Ni(CH3NC(CH3)NCH2) adsorbed on Ni/Si-terminated NiSi(010) (axes b < a < c) by rev-vdW-DF2 => net Bader charge on the adsorbate -1.38 e, work function change on adsorption (one adsorbate per 1.16 nm²) -1.13 eV, highest harmonic wavenumber of the adsorbate 3063 cm-1
Ir(C2H4)2(2,4-pentanedionate) adsorbed on Ir(211) with a precoverage of 6.6 CH3 per nm², 1.82 nm² cell, acac: acetylacetonate by rev-vdW-DF2 => net Bader charge on the adsorbate 0.06 e, work function change on adsorption -0.11 eV, highest harmonic wavenumber of the adsorbate 3101 cm-1
CH3CHI adsorbed on Rh(111) precovered with 1.9 (MeCp) per nm², 1.57 nm² cell by rev-vdW-DF2 (remark: an adsorbed state may be short-lived) => net Bader charge on the adsorbate -0.04 e, work function change on adsorption -0.14 eV, highest harmonic wavenumber of the adsorbate 3023 cm-1
In(acac)3 adsorbed on hydroxylated bixbyite In2O3(111), with 3.4 bridging OH per nm², coverage 0.56 per nm², intact by r²SCAN+rVV10 (remark: partly dissociated, with a bond stretched by over 18%; a bond of the surface opens) => net Bader charge on the adsorbate -0.10 e, vacuum level shift on adsorption -0.31 eV